With HISS + one-dimensional multiphonon theory with HSE06 coupling, we obtain for a lithium-for-gallium substitution neighboring a scandium-for-gallium substitution in GaN (μ_tot(q = +1) = 3 μB, μ_tot(q = 0) = 2 μB) (remark: the same atoms are lower as another defect; the spin is unsure; such values missed their lab check badly, and real capture can be far faster) a hole capture cross section by direct multiphonon emission at room temperature for the defect in charge state 0 of 2.2e-15 cm².
Calculations on Ru on Ti's site in rutile TiO2 (space group P42/mnm) (net spin 2 μB at charge +2 and 3 μB at charge +1) with DD-r2SCAN + one-dimensional multiphonon theory with HSE06 coupling (remark: depends on the cell's size; the host also self-traps holes; from an extrapolated curve; such values missed their lab check badly, and real capture can be far faster) yield a hole capture cross section by direct multiphonon emission at room temperature for the defect in charge state +1 of 1.3e-14 cm².
Calculations on an oxygen-for-nitrogen substitution neighboring hydrogen at an interstitial site in AlN (total magnetization (μB): 0 for q = +2, 1 for q = +1, metastable minimum for q = +2) with DD-r2SCAN + one-dimensional multiphonon theory with HSE06 coupling (remark: one charge is never the lowest (negative U); the pair isn't bound at some charges; the carrier changes its orbital on the way; one vibration describes it poorly; from an extrapolated curve; near or past the s-wave limit, so it only shows fast capture; such values missed their lab check badly, and real capture can be far faster) yield an electron trapping cross-section at room temperature, direct multiphonon mechanism, trap charge +2 before capture of 2e-13 cm².
With HSE06 + one-dimensional multiphonon theory, we obtain for a scandium-for-hafnium substitution neighboring copper at an interstitial site in monoclinic HfO2 (space group P2_1/c) (μ_tot(q = +1) = 1 μB, μ_tot(q = 0) = 0 μB) (remark: other routes probably dominate; depends on where the coupling is taken; such values missed their lab check badly, and real capture can be far faster) an electron trapping cross-section at room temperature, direct multiphonon mechanism, trap charge +1 before capture of 5.3e-20 cm², an electron trapping cross-section at 150 K, direct multiphonon mechanism, trap charge +1 before capture of 1.5e-20 cm², an electron trapping cross-section at 450 K, direct multiphonon mechanism, trap charge +1 before capture of 2.6e-19 cm², a Cn (300 K, direct multiphonon capture, defect charge q = +1 before capture) of 5e-13 cm³/s and an apparent activation energy for thermally activated electron capture, from σn(T) near 300 K, capture at charge +1 of 0.08 eV.